{"formula": "a-InGaZnO4 (cooling rate 270 K/ps)", "case": "O atom (of a hydroxyl; neighbours Zn at 1.86 Å (which has 3 O), Zn at 1.96 Å (5 O); H at 0.983 Å; 0.98 Å from the defect) at interstitial H (charge +1; as a hydroxyl; nearest metals Zn at 2.3 Å, Zn at 2.4 Å, Ga at 2.5 Å, Ga at 2.8 Å and In at 3.2 Å)", "xc": "LAK on r2SCAN geometries", "remark": "such values missed their lab check; a learned potential made the glass", "electric quadrupole coupling constant C_Q of the O-17 nucleus [MHz]": 6.10, "ηQ": 0.45}